Calculations on CrHI in P6_3/mmc, #194 with PBE yield a magnetic moment of 1.3 μB/atom.
Calculations on CuNiO2 in P2/m, #10 (fixed MnNiO2 cell) with LDA yield a magnetic moment of 0.0 μB/atom.
Calculations on manganese monoselenide (MnSe) in P6_3/mmc, #194 with LDA (remark: not the ground state) yield a magnetic moment of 1.4 μB/atom.
Calculations on CoCuIn2 in P-6m2 (at 3 GPa) with PBEsol yield a magnetic moment of 0.2 μB/atom.
Calculations on Ni15Al4Ge in P4/mmm, #123 (shear strain of +2.25% between the [110] and [001] directions) with PBEsol yield a magnetic moment of 0.1 μB/atom.
Calculations on Hf2TiVO8 in Cm (-1% biaxial strain in the (100) plane) with PBEsol yield a magnetic moment of 0.1 μB/atom.
With LDA+U, we obtain for H4MnO2BrCl in Cm, #8 (+1.5% axial strain in the [010] direction) a magnetic moment of 0.6 μB/atom.
With LAK, we obtain for Fe4Co2PtNi in Amm2 (-3.6% uniaxial strain along [100]) a magnetic moment of 2.1 μB/atom.